According to r2SCAN meta-GGA, tetragonal LaCoZnGa2 (space group P4/mmm) has an atomic volume of 19.2 Å³ per atom. According to r2SCAN meta-GGA, trigonal Ca2MgAu3 (space group P-3m1) has an imaginary dielectric function ε_2 (interband only) at 0.5 eV of 125, an imaginary dielectric function ε_2 (interband only) at 0.75 eV of 54, an imaginary dielectric function ε_2 (interband only) at 1 eV of 26, an imaginary dielectric function ε_2 (interband only) at 1.25 eV of 14, an imaginary dielectric function ε_2 (interband only) at 1.5 eV of 10 and an imaginary dielectric function ε_2 (interband only) at 2 eV of 8.3. At the r2SCAN meta-GGA level, tetragonal Y5Zn4Ga (space group P4/mmm) shows a wavelength of the dip in R(λ) of 400 nm and a reflectance R(λ_dip) of 50 %. At the r2SCAN+rVV10 level, C13H16N2O2S (space group P-1) shows a V_zz at the S nucleus of 19.8 ×10²¹ V/m², an EFG asymmetry (S) of 1, a modulus of the sulfur nuclear quadrupole coupling e²Qq/h of 33.2 MHz and a highest NQR transition frequency for S of 19.2 MHz. At the r2SCAN meta-GGA level, Ca3Al2As4 (space group Pnnm) shows an electron effective mass along c of 0.13 m₀, an electron effective mass along b of 1.4 m₀ and an effective electron mass in the a direction of 1.8 m₀. At the r2SCAN meta-GGA level, AgBiPtS3 (space group P212121) shows a mean Bader effective charge Q_B of Ag of 0.43 e, a mean Bader effective charge Q_B of Bi of 1.28 e, a mean Bader effective charge Q_B of Pt of 0.18 e and a mean Bader effective charge Q_B of S of -0.63 e. According to r2SCAN+rVV10, monoclinic K2CuTe2 (space group C2/m) has a hyperbolic bandwidth of 0.84 eV and an average interband dielectric loss factor ε″ over the 800–2500 nm band of 8.5. According to HSE06 hybrid DFT, Mn3Si5 (space group P-4n2) has a calculated band gap of 0.00 eV. At the r2SCAN+rVV10 level, triclinic C11H11BrS3Si (space group P-1) shows an atomic volume of 12.2 Å³ per atom. According to r2SCAN meta-GGA, orthorhombic ordered AgIn1.5Ga4.5 (space group Immm) has a Re(ε) at 633 nm of -40 and an imaginary relative permittivity (2nk) at 633 nm of 32. According to r2SCAN+rVV10 shifted to the HSE06 gap, monoclinic K4Sr2SiP4 (space group Cc) has a refractive index (589 nm, 29° from c) of 2.76, a refractive index n at 32° from [100] (λ = 589 nm) of 2.79 and an index of refraction along b at a wavelength of 589 nm of 2.84. At the r2SCAN+U level, monoclinic KV(CO3)(PO4) (space group P21) shows a μ_0M_s of 0.081 T. According to r2SCAN meta-GGA, trigonal ordered Ta0.5Nb1.5GaC (space group P3m1) has a B_0 of 193 GPa. According to r2SCAN meta-GGA, Hf2FeRh (space group P4/mmm) has a mean Bader effective charge Q_B of Hf of 1.42 e, a mean Bader effective charge Q_B of Fe of -1.25 e and a mean Bader effective charge Q_B of Rh of -1.59 e. At the r2SCAN+rVV10 level, YMnInS3 (space group Pnma) shows a V_zz at the In nucleus of 6.36 ×10²¹ V/m², an EFG asymmetry (In) of 0.80, a modulus of the indium nuclear quadrupole coupling e²Qq/h of 119 MHz and a highest NQR transition frequency for In of 18.7 MHz. According to r2SCAN+rVV10, tetragonal InGa2Se4 (space group P-42m) has a product of resistivity and electron mean free path along the least favourable axis of 27.0 ×10⁻¹⁶ Ω m².